Calculated properties

Within HSE06 band edges on the r2SCAN+rVV10 line-up, the Pt(111)/w-Al0.67Sc0.33N(0001)/Pt(111) capacitor in short circuit (8 cation planes thick, ordered alloy with zigzag chains of the rarer cation, fcc Pt strained to fit the film, abrupt single-domain model, with 1/3 N removed for each outermost cation at its top interface, polarized toward the top interface) (remark: this method missed its lab check) is found to have an electron Schottky barrier height with polarization pointing away from the interface of 1.99 eV, a conduction-band offset from the electrode Fermi level (P toward the interface) of 0.66 eV, a Φp (P pointing away from the interface) of 1.87 eV and a hole injection barrier at the electrode to which the polarization points of 3.19 eV. Within TASK on r2SCAN+rVV10 geometries, an MFM capacitor at V = 0 (film: Pca21 HfO2 (001), both electrodes: ZrB2 (0001) with B termination) (8 cation layers thick, AlB2-type ZrB2 strained to match the film, abrupt interfaces, single domain, polarization referenced to cubic fluorite) (remark: the same calculation in HSE06 missed its lab check) is found to have an electron Schottky barrier height with polarization pointing away from the interface of 2.97 eV, a conduction-band offset from the electrode Fermi level (P toward the interface) of 3.80 eV, a Φp (P pointing away from the interface) of 2.98 eV and a hole injection barrier at the electrode to which the polarization points of 2.15 eV. a short-circuited SrRuO3/BaTiO3/SrRuO3 (001) capacitor with a tetragonal P4mm film and RuO2-terminated electrodes (ferroelectric thickness 17 cation layers, BaO terminal planes, -3% strain along both in-plane axes, cubic perovskite SrRuO3 contacts strained to match the film, ideally abrupt interfaces, one domain) was studied in PBEsol with a finer k-mesh on r2SCAN+rVV10 geometries (remark: the same calculation in HSE06 missed its lab check; sensitive to the k-mesh; sensitive to spin; carriers spilled into the film in r2SCAN+rVV10, so barriers and fields reflect a pinned band edge, not the interface), where its electron Schottky barrier height with polarization pointing away from the interface equals 0.99 eV, its conduction-band offset from the electrode Fermi level (P toward the interface) equals -0.17 eV, its Φp (P pointing away from the interface) equals 0.88 eV and its hole injection barrier at the electrode to which the polarization points equals 2.04 eV. an MFM capacitor at 0 V (ferroelectric: tetragonal P4mm BaTiO3 (001), both electrodes: Al (001)) (16 cation planes thick, ending in TiO2 below and BaO above, fcc Al strained to fit the film, abrupt single-domain model, polarized toward the top interface, polarity named as it started) was studied in HSE06 band edges on the r2SCAN+rVV10 line-up (remark: this method missed its lab check; the film lost most of its polarization as it relaxed; an electrode reconstructed; carriers spilled into the film in r2SCAN+rVV10, so barriers and fields reflect a pinned band edge, not the interface; rough, as the potential in the film isn't linear), where its electron Schottky barrier height with polarization pointing away from the interface equals 0.19 eV, its conduction-band offset from the electrode Fermi level (P toward the interface) equals -0.19 eV, its Φp (P pointing away from the interface) equals 3.06 eV and its hole injection barrier at the electrode to which the polarization points equals 3.44 eV.